PET-OMAD-S (machine-learned potential) predicts that a two-dimensional crystal of GeHfSSe₃ (remark: doubtful: the cell and its end members may not have kept one structure) has an E_mix (reference: Ge₂Se₃S and Hf₂Se₃S sheets of the same type) of 72.24 meV per atom.